Simulation summary

At the r2SCAN+rVV10//rev-vdW-DF2 level, H adatom overlayer on W(110) (1.14 nm² cell) shows an integral formation energy per adsorbate at 0.9 nm⁻², referred to gaseous H2 of -0.89 eV, an integral formation energy per adsorbate at 2.6 nm⁻², referred to gaseous H2 of -0.92 eV, an integral formation energy per adsorbate at 5.3 nm⁻², referred to gaseous H2 of -0.90 eV, an integral formation energy per adsorbate at 7.9 nm⁻², referred to gaseous H2 of -0.88 eV, an integral formation energy per adsorbate at 10.5 nm⁻², referred to gaseous H2 of -0.87 eV and an integral formation energy per adsorbate at 14.1 nm⁻², referred to gaseous H2 of -0.84 eV.